Simulation summary

At the ωB97M-V//ωB97X-D3(BJ) level, the reaction TeO2Cl⁺(g, rearranged) → TeOCl(g) + O⁺(g) (remark: not checked against measurements) shows a ΔE_diss(0 K) of 6.65 eV.
According to ωB97M-V//ωB97X-D3(BJ), anion dissociation (SnOCl⁻ → SnCl⁻ + O, gas phase) (remark: not checked against measurements) has a ΔE_diss(0 K) of 5.23 eV.
According to ωB97M-V//ωB97X-D3(BJ), S(OH)⁻(g) → S⁻(g) + OH(g) (remark: not checked against measurements) has a ΔE_diss(0 K) of 2.82 eV.
At the ωB97M-V//ωB97X-D3(BJ) level, the gas-phase dissociation Zr(MeCp)2⁺ → Zr(MeCp)⁺ + MeCp (remark: not checked against measurements) shows a ΔE_diss(0 K) of 5.11 eV.
At the ωB97M-V//ωB97X-D3(BJ) level, the gas-phase dissociation BCl(OEt)⁺ → BCl⁺ + OEt (remark: not checked against measurements; a structure keeps a stray imaginary mode) shows a ΔE_diss(0 K) of 7.66 eV.
According to ωB97M-V//ωB97X-D3(BJ), the gas-phase dissociation TaCl4(OCH2CF3)⁻ → TaCl3(OCH2CF3) + Cl⁻ (remark: not checked against measurements) has a ΔE_diss(0 K) of 2.73 eV.
At the ωB97M-V//ωB97X-D3(BJ) level, the gas-phase dissociation TiCl(NMe2)2⁻ → TiCl(NMe2) + NMe2⁻ (remark: not checked against measurements; a ground state's spin is unsure) shows a ΔE_diss(0 K) of 3.62 eV.
According to ωB97M-V//ωB97X-D3(BJ), the gas-phase dissociation CMe4⁺ → CH2tBu⁺ (rearranged) + H (parent molecule: neopentane) (remark: not checked against measurements) has a ΔE_diss(0 K) of 0.79 eV.
According to ωB97M-V//ωB97X-D3(BJ), the gas-phase dissociation InH3(NCMe)⁻ (in loosely held pieces) → InH2(NCMe) + H⁻ (NCMe: acetonitrile) (remark: not checked against measurements) has a ΔE_diss(0 K) of 2.84 eV.
At the ωB97M-V//ωB97X-D3(BJ) level, the gas-phase dissociation RuMe(CO)⁻ → Ru(CO)⁻ + CH3 (remark: not checked against measurements; a ground state's spin is unsure) shows a ΔE_diss(0 K) of 2.49 eV.
At the ωB97M-V//ωB97X-D3(BJ) level, the gas-phase dissociation CH2=CHCN⁻ → CH2CCN⁻ + H (parent molecule: acrylonitrile) (remark: not checked against measurements; more diffuse functions might bind the anion more; the ion is at best metastable; a dipole-bound anion wouldn't show in this basis) shows a ΔE_diss(0 K) of 2.48 eV.
At the ωB97M-V//ωB97X-D3(BJ) level, the gas-phase dissociation SnCl3(OPh)⁺ → SnCl2(OPh) + Cl⁺ (remark: not checked against measurements) shows a ΔE_diss(0 K) of 8.16 eV.
According to ωB97M-V//ωB97X-D3(BJ), gas-phase cleavage of the parent ion CoHF⁺ into the fragment ion CoF⁺ and atomic H (remark: not checked against measurements; spin-contaminated) has a ΔE_diss(0 K) of 1.07 eV.
According to ωB97M-V//ωB97X-D3(BJ), the gas-phase reaction GaF2Br⁻ → GaF2 + Br⁻ (remark: not checked against measurements) has a ΔE_diss(0 K) of 2.13 eV.
According to ωB97M-V//ωB97X-D3(BJ), the gas-phase dissociation InH2(NHtBu)⁻ → InH(NHtBu) + H⁻ (remark: not checked against measurements) has a ΔE_diss(0 K) of 2.71 eV.
At the ωB97M-V//ωB97X-D3(BJ) level, the gas-phase dissociation SnHMe⁻ → SnH⁻ + CH3 (remark: not checked against measurements) shows a ΔE_diss(0 K) of 2.13 eV.
According to ωB97M-V//ωB97X-D3(BJ), the gas-phase dissociation MnMe(CO)4⁺ → Mn(CO)4⁺ + CH3 (remark: not checked against measurements; far from the other functionals; a ground state's spin is unsure) has a ΔE_diss(0 K) of 1.24 eV.
According to ωB97M-V//ωB97X-D3(BJ), the WBr + Cl⁺ dissociation channel of isolated WClBr⁺ (remark: not checked against measurements) has a ΔE_diss(0 K) of 9.55 eV.
According to ωB97M-V//ωB97X-D3(BJ), the gas-phase dissociation Ru(EtCp)Et⁺ → RuEt + EtCp⁺ (remark: not checked against measurements; a species has a lower, rearranged form; a ground state's spin is unsure) has a ΔE_diss(0 K) of 5.79 eV.
At the ωB97M-V//ωB97X-D3(BJ) level, the gas-phase dissociation BCl2(OtBu)⁻ → BCl2 + OtBu⁻ (remark: not checked against measurements; the ion is at best metastable; a dipole-bound anion wouldn't show in this basis) shows a ΔE_diss(0 K) of 3.73 eV.
At the ωB97M-V//ωB97X-D3(BJ) level, anion dissociation (IrHCl3⁻ → IrHCl2⁻ + Cl, gas phase) (remark: not checked against measurements) shows a ΔE_diss(0 K) of 2.92 eV.
At the ωB97M-V//ωB97X-D3(BJ) level, the gas-phase fragmentation pathway [ScF]⁻ → [F]⁻ + Sc (remark: not checked against measurements) shows a ΔE_diss(0 K) of 3.58 eV.
At the ωB97M-V//ωB97X-D3(BJ) level, the dissociation of Cd(OH)2⁺ into Cd(OH)⁺ and OH in the gas phase (remark: not checked against measurements) shows a ΔE_diss(0 K) of 1.43 eV.
At the ωB97M-V//ωB97X-D3(BJ) level, the gas-phase dissociation SO2Br2⁺ → SO2Br + Br⁺ (remark: not checked against measurements) shows a ΔE_diss(0 K) of 2.45 eV.